Calculated properties

compound; symmetry; case; functional; result
Zr3In2Ga; P4/mmm, no. 123; -; DFT (r2SCAN); "near-Fermi-level density of states (DOS, window half-width ≈ 0.4 eV) 0.619 states/eV per atom; G_Hill 54.77 GPa; VRH Young's modulus 139.8 GPa; elastic constant C11 171.8 GPa; elastic constant C12 66.30 GPa; elastic constant C13 74.74 GPa"
La2NiAl4Ge2; I4/mmm; Y substituting for La, 1 in 8; hybrid DFT (HSE06); near-Fermi-level density of states (DOS, window half-width ≈ 0.4 eV) 0.325 states/eV per atom
CuO; I4/m; Fe substituting for Cu, 1 in 16; DFT (PBEsol); "near-Fermi-level density of states (DOS, window half-width ≈ 0.4 eV) 0.573 states/eV per atom; spin polarisation in the vicinity of the Fermi level -4.38 %; M_tot per cell 1.822 μB; largest atomic spin magnetic moment 2.496 μB"
TiMo2Mn; F-43m, no. 216; -; hybrid DFT (HSE06); near-Fermi-level density of states (DOS, window half-width ≈ 0.4 eV) 0.662 states/eV per atom
V2W; C2/m, no. 12; -; DFT (r2SCAN); "near-Fermi-level density of states (DOS, window half-width ≈ 0.4 eV) 1.112 states/eV per atom; G_Hill 73.51 GPa; VRH Young's modulus 199.6 GPa; Poisson's ratio (Hill) 0.358; polycrystalline longitudinal sound velocity 5.455 km s⁻¹; isotropic aggregate V_S 2.567 km s⁻¹"
CuInSn; R-3m; neutral Cu vacancy, 24-atom cell; r2SCAN+rVV10+SOC; near-Fermi-level density of states (DOS, window half-width ≈ 0.4 eV) 0.376 states/eV per atom
Ta4Nb2C5; C2/m; Cl substituting for C (site 3 of 3), 20% Cl; r2SCAN+SOC; near-Fermi-level density of states (DOS, window half-width ≈ 0.4 eV) 0.415 states/eV per atom
La5Sn3O; P63/mcm, no. 193; P_O, sublattice concentration 1/4; DFT-LDA; near-Fermi-level density of states (DOS, window half-width ≈ 0.4 eV) 0.713 states/eV per atom
Y4SnSbSe2; P2/m, no. 10; -; WC; near-Fermi-level density of states (DOS, window half-width ≈ 0.4 eV) 0.308 states/eV per atom
Ag5Cu; P-3m1, no. 164; Mn_Cu, sublattice concentration 1/4; TM; "near-Fermi-level density of states (DOS, window half-width ≈ 0.4 eV) 0.316 states/eV per atom; spin polarisation in the vicinity of the Fermi level -17.66 %; M_tot per cell 4.453 μB; largest atomic spin magnetic moment 4.103 μB"
Mo3Ru; Pm-3n, no. 223; -; HSEsol; near-Fermi-level density of states (DOS, window half-width ≈ 0.4 eV) 0.851 states/eV per atom
SrIr2In2; I4/mmm, no. 139; Ge_In, sublattice concentration 1/10; hybrid DFT (HSE06); near-Fermi-level density of states (DOS, window half-width ≈ 0.4 eV) 0.400 states/eV per atom